Simulation summary

4H-SiC (space group P6₃mc) in which Al replaces 2.08% of the C atoms (1.0×10²¹ cm⁻³), charge-neutral periodic doping, hexagonal site bonded to 4 silicon atoms, cell fixed to the undoped r2SCAN lattice, dopant site symmetry 3m, no spin-orbit interaction by HSE06 on r2SCAN geometries (remark: not checked against measurements; another form is close in energy, and other methods may prefer it) => conduction-band shift ΔEc relative to the undoped crystal, aligned at the host cores -0.009 eV, unfolded spectral weight of the conduction band minimum 96 %, projection of the CBM state onto Al 1.9 %, conduction band edge spin splitting (minority minus majority) 0.012 eV
fluorine-on-oxygen substitutional defect in InGaZnO₄ (amorphous, low density, 5.53 g/cm³), charge: +1, species: fluoride, F neighbors: Zn 1.91 Å, In 2.10 Å by r2SCAN (remark: a learned potential made the glass) => highest harmonic frequency from a partial Hessian of the defect atoms only 467 cm⁻¹, Bader effective charge of that F -0.77 e
amorphous multicomponent oxide with In, Ga and Zn cations in a mole ratio of 2:1:1, In atom (with a share of the trapped electrons; neighbours O at 2.09, 2.17, 2.18, 2.21 and 2.42 Å; nearest metal Ga at 2.80 Å; 2.01 Å from the defect) at an O vacancy (charge 0; the missing O was bonded to 2 In, 1 Ga and 1 Zn; nearest metals Ga at 1.7 Å, In at 2.0 Å, In at 2.2 Å, Zn at 2.2 Å and Zn at 3.1 Å) by r2SCAN (remark: a learned potential made the glass; it may ionize in a larger cell) => change in atomic-sphere s occupancy Δns (same atom, with the defect minus without) 0.06
acid hydrolysis of the Ga–Sb bond in the GaSb cluster model GaCl₂(H₂O)-SbH₂ by aqueous H₃O⁺, 1 M etchant, +3 explicit H2O, hydrolytic cleavage by PBE0-D3(BJ)/SMD//B3LYP-D4 (remark: this method missed its lab check; the change with temperature is unreliable; the metal has fewer neighbors than in many solids, so may react far more easily than its film; the metal may hold too few waters; ωB97M-V's barriers on metals are below measured ones) => log10 of the per-bond transition state theory rate in s⁻¹ at 80 °C in 1 M etchant -0.3, log10 of the per-bond transition state theory rate in s⁻¹ at 160 °C in 1 M etchant 0.3
hafnium orthosilicate (I4₁/amd), V(Si) defect, charge -2, spin 1, about C2 symmetry, nucleus: Hf with 8 O at 1.98 to 2.42 Å, 2.13 Å from the atom with the most spin, mean of 2 alike by HSE06 (remark: this charge is never the stable one; the isotropic part lacks core polarization) => ¹⁷⁷Hf isotropic hyperfine parameter a_iso -0.07 MHz, axial part (A∥ − A_iso)/2 of the ¹⁷⁷Hf hyperfine tensor 0.75 MHz
pristine ruthenium (0001) substrate, Ru atom (in C14H16Ru; bonded to 10 C, and to Ru of the surface) of reacted Ru(EtCp)2 (split into C14H16Ru (on Ru) and 2 × H (on Ru)), adsorbate coverage of 0.99 per nm² by PBEsol ΔSCF on r2SCAN+rVV10 geometries (remark: not checked against measurements; other products may be lower; less sure for a transition metal in a compound) => core-level Ru 3d5/2 binding-energy shift (relative to Ru bonded to 10 C in gaseous Ru(EtCp)2, after adding the adsorbate-free surface's work function) 0.06 eV
BN (F-43m), C on B's site, charge -1, C relaxed off the site, no free-carrier scattering, 1e20 defects/cm³ by HSE06 (partly with r2SCAN force constants) + T-matrix and Boltzmann transport (remark: the same calculation in r2SCAN missed its lab check on dopants that give free carriers; the defect's scattering is probably a little low) => lattice thermal conductivity at 300 K with defect scattering from force-constant changes only 504 W/mK
anyuiite (AuPb₂), r²SCAN geometry by PBEsol => specific Sharvin conductance, (001) plane 0.463 ×10¹⁵ S/m², specific Sharvin conductance, (100) plane 0.496 ×10¹⁵ S/m², specific Sharvin conductance, (110) plane 0.515 ×10¹⁵ S/m², specific Sharvin conductance, (101) plane 0.475 ×10¹⁵ S/m², specific Sharvin conductance, (111) plane 0.493 ×10¹⁵ S/m²